First-principles data

Task: estimate the one-shot HSE06 on r2SCAN+rVV10 orbitals and geometries result for a free-standing (111) slab of polar orthorhombic (Pca21) ZrO₂ with 10 cation layers (polar axis along c, 4 H₂O adsorbed on each surface and 1 H⁺ transferred from the positive to the negative surface per 46 Å² cell) (remark: not checked against measurements; the bare film is only metastable).
Answer: change in total energy per cell when the adsorbate-free film takes up H₂O (negative if stabilizing) -8.865 eV

Task: estimate the PBEsol on r2SCAN+rVV10 geometries result for a free-standing (101) slab of polar orthorhombic (Pca21) HfO₂ with 6 cation layers (P ∥ c, F⁻(ads) on the P+ face and substitutional F_O on the P− face, 1 of each per 36 Å² cell) (remark: not checked against measurements; the bare film is only metastable).
Answer: energy change relative to the clean slab per surface charge pair added, with HF uptake and H₂O release (negative if favourable) -4.085 eV